Computed values

bare Ru(0001) as against amorphous SiO2 with 4.1 × 10¹⁴ OH/cm², initial uptake of (ethylcyclopentadienyl)(pyrrolyl)ruthenium after the inhibitor acetic acid (100 Pa; a layer with a one-molecule gap in each cell wherever it stays), precursor gas at 10 Pa by transition-state theory on rev-vdW-DF2//r²SCAN+rVV10 (no better than guessing on published processes) (remark: this method missed its lab check on sticking probabilities; first steps on ideal surfaces, not a film's selectivity; one patch of a glass that a learned potential made; the slab has a lower form; this approach missed its lab check on selectivity; uptake on Ru(0001) is rough; uptake on SiO2 may be too low) → orders of magnitude by which uptake on Ru(0001) is faster than on SiO2 at 150 °C -9.4